Calculations on Li2GeWS6 [R3] with PET-OMat-S (machine-learned potential) yield a cell volume per atom of 20.1 A^3/atom.

Calculations on lead aluminum titanium oxide (PbAl2TiO6) [P4/mmm] with SevenNet-0+D3(BJ) (machine-learned potential) yield a wavenumber of the lowest-lying optical phonon at the Brillouin zone centre (negative if imaginary) of -361.1 cm^-1.

With PBE, we obtain for the Hf-Cu compound HfCu [P-6m2] a cell volume per atom of 17.7 A^3/atom.

With rev-vdW-DF2, we obtain for Pb4S2SeTe [Pm] (remark: doubtful) a hole effective mass (harmonic mean over directions) of 0.358 m_0.

Calculations on La2FeAlO6 [P4/mmm] with TPSS (remark: doubtful) yield a largest local spin magnetic moment μ_spin of 2.156 μB.

With LDA, we obtain for PbSi4C3Ge2 [R3m] (pressure: 6 GPa) a cell volume per atom of 14.0 A^3/atom.

Calculations on barium strontium ruthenium oxide (BaSrRu2O6) [P4/mmm] with r2SCAN+rVV10 yield a DOS within ~0.2 eV of E_F of 0.254 states/eV per atom, a spin polarisation of the electronic states near the Fermi level of -60.80 % and a largest local spin magnetic moment μ_spin of 1.474 μB.

Calculations on hafnium niobium molybdenum nitride (Hf2NbMoN4) [P3m1] ((0001)-plane biaxial strain: -0.8%) with r2SCAN yield a DOS within ~0.2 eV of E_F of 0.455 states/eV per atom.

With PBE, we obtain for silver lithium scandium chloride (Ag2LiScCl6) [Fm-3m] (pressure: 1.5 GPa) a CBM effective mass of 0.36 m_0.

With PBE+D3(BJ), we obtain for Hg3AsSe4I [P6_3mc] (under +2.25% shear between [1-100] and [11-20]) an avg. NN distance r_NN of 2.595 Å, a shortest Se–X distance (X in the first shell) of 2.437 Å and a maximum distance from Se to its first-shell neighbors of 2.691 Å.

Calculations on BaCdMoWO8 [I-4] with PBEsol yield an E_f of -2.17 eV/atom.

With PBE, we obtain for MnP-type PdSi a DOS within ~0.4 eV of E_F of 0.285 states/eV per atom.

With PBEsol, we obtain for niobium vanadium molybdenum sulfide (NbV2MoS6) [R3] ((0001)-plane biaxial strain: +1.5%) an ε_⊥ (normal to the (0001) plane) of -1.675 %.

With PBEsol, we obtain for K3Cl2Br [P-3m1] a cell volume per atom of 27.5 A^3/atom.

With HSE06, we obtain for Cd2SeTe [P3m1] ((0001)-plane biaxial strain: -1.5%) a theoretical E_gap of 0.81 eV.

Calculations on Re3Mn3In2C2 [Pmmm] with PBEsol (remark: not the ground state) yield an E_f of 0.20 eV/atom.

Calculations on Hf2SiGe [Pmmm] (on the lattice of Ti2SiGe) with LAK yield a DOS within ~0.2 eV of E_F of 0.320 states/eV per atom.

Calculations on sodium lithium sulfide (NaLiS2) [P3m1] with TPSS yield a CBM effective mass of 0.48 m_0.

With LDA, we obtain for a 2D sheet of molybdenum selenide (MoSe2) a theoretical E_gap of 1.63 eV.

Calculations on GaAl2As2Sb [P3m1] with r2SCAN yield a single-crystal elastic constant C33 of 136.8 GPa, a single-crystal elastic constant C44 of 35.02 GPa, a Voigt-Reuss-Hill Poisson ratio ν_VRH of 0.247, an empirically estimated Vickers hardness of 5.976 GPa, a polycrystalline P-wave velocity of 5.189 km/s and a transverse elastic wave velocity in the polycrystal of 3.008 km/s.

With MS2, we obtain for V2GeSi3 [C2] a DOS within ~0.2 eV of E_F of 0.466 states/eV per atom.

With PET-OMat-S+D3(BJ) (machine-learned potential), we obtain for Hg4SSeTe2 [Pm] an E_f of -0.11 eV/atom.

With PBE+U, we obtain for K2CoGe2O6 [C222_1] an E_f of -2.03 eV/atom.

Calculations on lead tin titanium oxide (Pb2SnTiO6) [P4mm] with MACE-MPA-0 (machine-learned potential) (remark: without LO-TO splitting) yield a highest optical phonon frequency at Γ of 713 cm^-1.